magnesium zinc oxide (Mg<sub>3</sub>Zn<sub>2</sub>O<sub>5</sub>) in No. 139 (+5.4% shear strain between [001] and [100]) was studied in r²SCAN, where its total energy per atom referenced to zero strain equals 10.87 meV/atom and its shear stress σ<sub>s</sub> equals 6.814 GPa.
half-Heusler LiZnAs (-2% uniaxial strain along [110]) was studied in SevenNet-l3i5 (machine-learned potential), where its total energy per atom referenced to zero strain equals 1.781 meV/atom and its uniaxial stress (tension positive) equals -1.586 GPa.
Within PET-OMat-S (machine-learned potential), magnesium oxide (MgO) (+1.2% biaxial strain in the (110) plane) is found to have a total energy per atom referenced to zero strain of 3.033 meV/atom and an average in-plane stress (tensile positive) of 4.147 GPa.
Within r²SCAN, magnesium zinc oxide (MgZnO<sub>2</sub>) in No. 12 (-1% uniaxial strain along [010]) is found to have a total energy per atom referenced to zero strain of 0.865 meV/atom and a uniaxial stress (tension positive) of -2.812 GPa.
Mg<sub>4</sub>SnSe<sub>2</sub>Te<sub>3</sub> in No. 160 (+1% biaxial strain in the (0001) plane) was studied in PBEsol, where its total energy per atom referenced to zero strain equals 1.425 meV/atom and its average in-plane stress (tensile positive) equals 0.914 GPa.
lead bromide (PbBr<sub>3</sub>) in No. 12 (+3.38% shear strain between [100] and [010]) was studied in rev-vdW-DF2, where its total energy per atom referenced to zero strain equals 1.434 meV/atom and its shear stress σ<sub>s</sub> equals 0.347 GPa.
sodium copper carbide (NaCuC<sub>2</sub>) in No. 123 (+0.5% uniaxial strain along [100]) was studied in r2SCAN+D4, where its total energy per atom referenced to zero strain equals 0.055 meV/atom and its uniaxial stress (tension positive) equals 0.210 GPa.
Mg<sub>2</sub>Al<sub>2</sub>Te<sub>4</sub>Se in No. 164 (-1% uniaxial strain along [1-100]) was studied in rVV10, where its total energy per atom referenced to zero strain equals 0.510 meV/atom and its uniaxial stress (tension positive) equals -0.556 GPa.